orthorhombic Al2AgSrSi (Imm2), (100) slab, 8.4 Å film by LDA → density of electronic states g(E) within roughly 0.2 eV on either side of the Fermi level 0.440 states/eV per atom
hexagonal Zn4Mg6Ba (P-6m2), neutral Mg-on-Zn antisite defect (Mg_Zn) (8-fold site), 33-atom cell by HSE06 → density of electronic states g(E) within roughly 0.4 eV on either side of the Fermi level 0.348 states/eV per atom
tetragonal RuNb4Ta5 (P4/mmm), (110) slab, 9.1 Å film by PET-MAD-S 1.6 (machine-learned potential) → surface energy σ 2.42 J/m^2
orthorhombic AlGa2Sb3 (Cmc21), (100) slab, 13.0 Å film by HSE06 → calculated min. direct gap 1.654 eV
Ag3Zn3In (P63/m), neutral Zn-on-Ag antisite, 28-atom cell, from the pure elements by PBEsol → formation enthalpy 0.26 eV
monoclinic Hg2MgSTe2 (Cm), Cl incorporated on the Te sublattice (Cl_Te) (next to 3 Hg and 1 Mg), 1 in 12 by HSE06 → calculated widest DOS gap near the Fermi level E_F 0.822 eV, calculated HOMO-LUMO gap 0.000 eV
Sc2IrO6 (P42/mnm), Sr substituting for Sc, 1 in 8 by PBEsol → substitution energy 3.96 eV
ordered Zr0.25Ti0.75Se2, two-dimensional (2D) nanosheet by HSE06 → E_vac − E_VBM 5.62 eV
tetragonal Zn2CuRu (P4/mmm) by PBEsol → density of electronic states g(E) within roughly 0.4 eV on either side of the Fermi level 0.409 states/eV per atom
monoclinic ordered Mg0.5Cd0.25Zn0.25Te (Cm), Sb incorporated on the Te sublattice (Sb_Te) (next to 2 Cd, 1 Mg and 1 Zn), 1 in 16 by PBEsol → a-axis lattice constant 16.78 Å, b lattice parameter 4.429 Å, c lattice constant 7.816 Å, ⟨d_NN⟩ (dopant site, 4-fold coordination) 2.736 Å, relative variation of the volume per atom -0.202 %
Tl3Yb, film, in (111) orientation,, about 8 Å thick by HSEsol → vacuum work function 3.62 eV
hexagonal WO3 (P6/mmm), Cu incorporated on the W sublattice (Cu_W), 16.7% Cu by LDA+U (remark: doubtful: a missing or small moment may come from starting with too little spin, or none) → calculated HOMO-LUMO gap 0.000 eV